DFT results

At the DD-r2SCAN level, the C_{O}-Sc_{Hf} associate in monoclinic HfO2 in P2_1/c (lowest formation energy configuration for each q) (remark: its two charges lie on unlike sites or axes; not checked against measurements) shows an E(2+/3+) - E_VBM of 3.02 eV, a dε(+3/+2)/dP, referenced to the VBM of -39 meV/GPa and a pressure dependence of the (+3/+2) level depth below E_C, d(E_C − E_T)/dP of 47 meV/GPa.